{"compound": "ThGeSe", "space_group": "I4/mmm", "method": "PBEsol + SOC", "resistivity ρ_a at T = 300 K [μΩ·cm]": 26, "ρ (I ∥ c) at 300 K [μΩ·cm]": 120}
{"compound": "WGe₂", "space_group": "No. 139", "method": "PBEsol + SOC", "resistivity ρ_a at T = 300 K [μΩ·cm]": 46, "ρ (I ∥ c) at 300 K [μΩ·cm]": 24}
{"compound": "LaY2Cu2Al7", "space_group": "R-3m", "method": "DFT (r2SCAN)", "resistivity ρ_a at T = 300 K [μΩ·cm]": 22, "ρ (I ∥ c) at 300 K [μΩ·cm]": 29}
{"compound": "TiPt₅Ga", "space_group": "No. 123", "method": "DFT (r2SCAN)", "resistivity ρ_a at T = 300 K [μΩ·cm]": 11, "ρ (I ∥ c) at 300 K [μΩ·cm]": 22}
{"compound": "SrNiGe₃", "space_group": "No. 107", "method": "DFT (r2SCAN)", "resistivity ρ_a at T = 300 K [μΩ·cm]": 18, "ρ (I ∥ c) at 300 K [μΩ·cm]": 28}
{"compound": "ThIrSi₃", "space_group": "No. 107", "method": "DFT (r2SCAN)", "resistivity ρ_a at T = 300 K [μΩ·cm]": 34, "ρ (I ∥ c) at 300 K [μΩ·cm]": 68}
{"compound": "CaNiSi₂", "space_group": "No. 63", "method": "DFT (r2SCAN)", "resistivity ρ_a at T = 300 K [μΩ·cm]": 18, "resistivity ρ_b at T = 300 K [μΩ·cm]": 32, "ρ (I ∥ c) at 300 K [μΩ·cm]": 14}
{"compound": "MgRh4Zn2Ge", "space_group": "P4/mmm", "method": "DFT (r2SCAN)", "resistivity ρ_a at T = 300 K [μΩ·cm]": 4.2, "ρ (I ∥ c) at 300 K [μΩ·cm]": 4.7}
{"compound": "ZrPtGa", "space_group": "P-62c", "method": "DFT (r2SCAN)", "resistivity ρ_a at T = 300 K [μΩ·cm]": 490, "ρ (I ∥ c) at 300 K [μΩ·cm]": 78}
{"compound": "tetradymite-type Hf₂PTe₂", "method": "PBEsol + SOC", "resistivity ρ_a at T = 300 K [μΩ·cm]": 30, "ρ (I ∥ c) at 300 K [μΩ·cm]": 85}
{"compound": "Ti2GaN", "space_group": "P63/mmc", "method": "DFT (r2SCAN)", "resistivity ρ_a at T = 300 K [μΩ·cm]": 21, "ρ (I ∥ c) at 300 K [μΩ·cm]": 24}
{"compound": "NiAs-type IrSn", "method": "PBEsol + SOC", "resistivity ρ_a at T = 300 K [μΩ·cm]": 10, "ρ (I ∥ c) at 300 K [μΩ·cm]": 24}